{"formula": "O vacancy near the interface of SiO₂ on polar Al₀.₂₅Ga₀.₇₅N surfaces", "case": "1.1 Å into the amorphous SiO2 from interface 2, the N face, (000-1), of Al0.25Ga0.75N against SiO2, total charge 0, reaction: Si-Si + H2O → Si-OH + H-Si", "xc": "r2SCAN+rVV10", "remark": "one path at one site in one model; the bonds that change differ from those named; an end point may not be fully relaxed; more than one step, with one saddle converged; not checked against measurements", "energy at the top of the minimum-energy path relative to the unreacted neutral site and isolated H₂O [eV]": 1.09}